First-principles data

monoclinic HfO2 (P21/c), Mg on Hf's site next to Sc on Hf's site / HSE06 (remark: the host may rearrange around Mg_Hf(+1)) / binding energy of the complex (Mg<sub>Hf</sub> (q = +1) + Sc<sub>Hf</sub> (q = -1) → (Mg<sub>Hf</sub>–Sc<sub>Hf</sub>) (q = 0), > 0 is attractive): 0.68 eV